{"compound": "gallium aluminum nitride Ga3AlN4", "space_group": "Cm, #8", "method": "DFT-PBE", "unit-cell parameter a [Å]": 10.58, "cell length b [Å]": 3.191, "lattice parameter c [Å]": 11.05, "crystal density [g cm⁻³]": 5.283, "average nearest-neighbor distance [Å]": 1.938, "conventional unit cell angle β [degrees]": 100.1}
{"compound": "ScGaN2", "space_group": "Pna21", "method": "GLLB-SC", "electron effective mass [mₑ]": 0.49}
{"compound": "Ba2ZrTiO6", "space_group": "Pmm2", "system": "-1% biaxial strain in the (001) plane", "method": "DFT-PBEsol", "E_strain [meV atom⁻¹]": 3.179, "mean in-plane stress (negative in compression) [GPa]": -3.509}
{"compound": "Zn6S5Se", "space_group": "P3m1, #156", "method": "HSE06@PBE", "calculated bandgap energy [eV]": 2.7}
{"compound": "Pt6GaPb", "space_group": "P4/mmm", "system": "+1% biaxial strain in the (100) plane", "method": "DFT-r2SCAN", "cell volume per atom [Å³/atom]": 16}
{"compound": "PbMgS2", "space_group": "Cm", "method": "rev-vdW-DF2", "E_f [eV/atom]": -0.9}
{"compound": "HfNi2Si2", "space_group": "I4/mmm", "system": "+2% uniaxial strain along [001]", "method": "DFT-PBE", "density of states within about 0.2 eV of the Fermi energy [states/eV per atom]": 0.555}
{"compound": "In2AlP2As", "space_group": "P3m1, #156", "method": "DFT-r2SCAN", "cell volume per atom [Å³/atom]": 25}